Calculated properties

MoZnSb (space group I4mm); DFT (PBEsol) (remark: without LO-TO splitting); highest phonon wavenumber at q = 0 (without LO–TO splitting): 201 cm-1
Rb₂SiGeH₆ (space group Pm); r2SCAN meta-GGA (remark: without LO-TO splitting); highest phonon wavenumber at q = 0 (without LO–TO splitting): 1953 cm-1
Zr₄CO₃ (space group P2/m); DFT (PBEsol) (remark: without LO-TO splitting); highest phonon wavenumber at q = 0 (without LO–TO splitting): 647 cm-1
La₂Ti₂O₇ (space group C2/m); r2SCAN meta-GGA (remark: without LO-TO splitting); highest phonon wavenumber at q = 0 (without LO–TO splitting): 846 cm-1
MgCdSe₂ (space group P-4m2); r2SCAN meta-GGA (remark: without LO-TO splitting); highest phonon wavenumber at q = 0 (without LO–TO splitting): 314 cm-1
CuSi (space group Immm), P = 10 GPa; r2SCAN meta-GGA (remark: without LO-TO splitting); highest phonon wavenumber at q = 0 (without LO–TO splitting): 480 cm-1
Si₃C₂ (space group Cm), +0.8% (001) biaxial strain; r2SCAN meta-GGA (remark: without LO-TO splitting); highest phonon wavenumber at q = 0 (without LO–TO splitting): 930 cm-1
Pt2Mo-type VNi₂, uniaxial strain ε = +1% along [001]; HSE06 hybrid DFT (remark: without LO-TO splitting); highest phonon wavenumber at q = 0 (without LO–TO splitting): 281 cm-1
cubic CaSiO₃ perovskite (space group Pm-3m); optPBE-vdW (remark: without LO-TO splitting); highest phonon wavenumber at q = 0 (without LO–TO splitting): 698 cm-1
CoIrGe2 (space group Pmn21), -2% uniaxial strain along [010]; r2SCAN meta-GGA (remark: without LO-TO splitting); highest phonon wavenumber at q = 0 (without LO–TO splitting): 287 cm-1
TiIr₂In (space group I4/mmm); DFT (PBEsol) (remark: without LO-TO splitting); highest phonon wavenumber at q = 0 (without LO–TO splitting): 248 cm-1
Y2NBi (space group P4/nmm); HISS (remark: without LO-TO splitting); highest phonon wavenumber at q = 0 (without LO–TO splitting): 525 cm-1
BaAgGa₃ (space group I-4m2); r2SCAN meta-GGA (remark: without LO-TO splitting); highest phonon wavenumber at q = 0 (without LO–TO splitting): 166 cm-1
LaLuV₂O₈ (space group I-4m2); HSE06 hybrid DFT (remark: without LO-TO splitting); highest phonon wavenumber at q = 0 (without LO–TO splitting): 937 cm-1
Hg₄S₂SeTe (space group Amm2), at the lattice parameters of Cd₄S₂SeTe; r2SCAN meta-GGA (remark: without LO-TO splitting); highest phonon wavenumber at q = 0 (without LO–TO splitting): 254 cm-1
InNiSb (space group F-43m); DFT-LDA (remark: without LO-TO splitting); highest phonon wavenumber at q = 0 (without LO–TO splitting): 163 cm-1